{"formula": "orthorhombic MnNi5Zn6", "sg": "Immm, no. 71", "xc": "HSE", "magnetization M [Bohr magnetons per atom]": 0.32}